OZn, substitutional K on the Zn site, charge 0, spin 1/2, about Cs symmetry, nucleus: Zn with 4 O at 1.93 to 2.04 Å, 2.04 Å from the atom with the most spin, mean of 2 alike
functional: PBEsol on HSE06 geometries
remark: another electronic state than HSE06's
zinc-67 nuclear quadrupole coupling constant (NQCC): 17.3 MHz
integrated spin magnetization in the atom's Voronoi volume: 0.008 electrons